Computed values

According to DFT-PBE, Ga2SbBi [R3m] (remark: doubtful) has a density of states N(E) averaged over approximately EF ± 0.2 eV of 0.063 states/eV per atom. According to DFT-PBE, the (111) surface of Ag [Fm-3m] (4.8 Å film) (remark: doubtful) has a density of states N(E) averaged over approximately EF ± 0.2 eV of 0.301 states/eV per atom. According to DFT-PBE, a film, in (111) orientation, of cobalt silicide (CoSi2) (about 12 Å thick) has a density of states N(E) averaged over approximately EF ± 0.2 eV of 0.533 states/eV per atom. At the r²SCAN+rVV10 level, a freestanding sheet of Ti2Te2P [R-3m] (2 layers) shows a density of states N(E) averaged over approximately EF ± 0.2 eV of 0.398 states/eV per atom. According to DFT-PBE, the (0001) surface of FeCo2 intermetallic [P-3m1] (6.2 Å film) has a density of states N(E) averaged over approximately EF ± 0.2 eV of 1.126 states/eV per atom, a spin polarization near EF of -70.49 % and a maximum spin magnetic moment on a single atom of 2.519 μ_B. According to DFT-PBE, the (111) surface of Mg3Cd intermetallic [Pm-3m] (12.5 Å film) (remark: doubtful) has a density of states N(E) averaged over approximately EF ± 0.2 eV of 0.449 states/eV per atom. According to r²SCAN+rVV10, the (110) surface of HfCoSi [F-43m] (10.2 Å film) has a density of states N(E) averaged over approximately EF ± 0.2 eV of 0.726 states/eV per atom, a spin polarization near EF of -23.79 % and a maximum spin magnetic moment on a single atom of 0.647 μ_B. At the DFT (LDA) level, the (100) surface of iridium nickel silicide (IrNiSi2) [Pmn21] (3.5 Å film) shows a density of states N(E) averaged over approximately EF ± 0.2 eV of 0.699 states/eV per atom. According to DFT-PBE, the (110) surface of LiZn intermetallic [Pm-3m] (8.6 Å film) has a density of states N(E) averaged over approximately EF ± 0.2 eV of 0.481 states/eV per atom. At the DFT-PBEsol level, the (0001) surface of Ru (4.3 Å film) shows a density of states N(E) averaged over approximately EF ± 0.2 eV of 1.310 states/eV per atom. At the DFT-PBE level, the (11-20) surface of TiCrC2 [R-3m] (5.9 Å film) (remark: doubtful) shows a density of states N(E) averaged over approximately EF ± 0.2 eV of 0.574 states/eV per atom. According to DFT-PBE, Ca6AuMg [C2/m] has a density of states N(E) averaged over approximately EF ± 0.2 eV of 1.152 states/eV per atom.